First-principles data

Formula	Symmetry	System	Theory	Remark	Result
Co$_5$Al$_7$	No. 38	applied [100]–[010] shear of +4.5%	DFT (r2SCAN)	-	density of states within about 0.4 eV of the Fermi level 0.714 states/eV per atom; spin polarisation near the Fermi level -34.23 %; largest spin moment on one atom 1.264 μB
Ti$_6$ZnSn	No. 123	-	DFT (LDA)	-	density of states within about 0.4 eV of the Fermi level 1.363 states/eV per atom
MgV$_2$ZrO$_6$	No. 146	ferromagnetic (0001) sheets with alternating magnetization	TASK	doubtful: the run may have ended in a false, metastable or unconverged electronic or spin state	density of states within about 0.4 eV of the Fermi level 0.608 states/eV per atom; spin polarisation near the Fermi level 25.20 %; largest spin moment on one atom 1.944 μB
ordered PtS$_{0.75}$Se$_{0.25}$Te	No. 156	-	r2SCAN+rVV10	doubtful	density of states within about 0.4 eV of the Fermi level 0.499 states/eV per atom